At the DFT-HSE06 level, a Ru atom occupying a Ti lattice site (Ru_Ti) in rutile TiO2 (charge +3, spin 1/2, about Cs symmetry) shows a total oxygen spin population of 0.21 electrons, a total ruthenium spin population of 0.75 electrons and a total titanium spin population of 0.04 electrons.
At the DD-PBE0 on HSE06 geometries level, Os on Zr's site in monoclinic ZrO2 in P21/c (charge -1, spin 1/2, about C1 symmetry) shows a total oxygen spin population of 0.17 electrons, a total osmium spin population of 0.81 electrons and a total zirconium spin population of 0.01 electrons.
At the DFT-HSE06 level, a silicon–oxygen divacancy (V_Si–V_O) in zircon-type ZrSiO4 (charge -3, spin 1/2, about Cs symmetry) shows a total oxygen spin population of 0.28 electrons, a total silicon spin population of 0.01 electrons and a total zirconium spin population of 0.71 electrons.
At the PBEsol on HSE06 geometries level, a Pd atom occupying a Zn lattice site (Pd_Zn) in wurtzite ZnO (charge 0, spin 1, about Cs symmetry) shows a total oxygen spin population of 0.70 electrons, a total palladium spin population of 1.21 electrons and a total zinc spin population of 0.08 electrons.